{"compound": "Al5AsP4", "space_group": "I-4m2", "system": "at 1 GPa", "method": "DFT-HSE06", "computed energy gap [eV]": 2.2}
{"compound": "Cu2HgPbS4", "space_group": "I-42m", "system": "+1% biaxial strain in the (001) plane", "method": "r2SCAN+rVV10", "computed energy gap [eV]": 0.0}
{"compound": "Cd3Hg3Se5Te", "space_group": "P3m1", "method": "revTPSS", "computed energy gap [eV]": 0.0}
{"compound": "As2Ga3N", "space_group": "P3m1", "system": "-1.2% biaxial strain in the (10-10) plane", "method": "rSCAN", "computed energy gap [eV]": 0.0}
{"compound": "TaMoSiC3", "space_group": "P3m1", "method": "HISS", "computed energy gap [eV]": 0.0}
{"compound": "Cs4Li4STe3", "space_group": "I4mm", "method": "DFT-HSE06", "computed energy gap [eV]": 3.0}
{"compound": "AgB2KO4", "space_group": "Cm", "method": "DD-PBE0", "computed energy gap [eV]": 6.7}
{"compound": "Sr2In", "space_group": "I4/mmm", "method": "optB88-vdW", "computed energy gap [eV]": 0.0}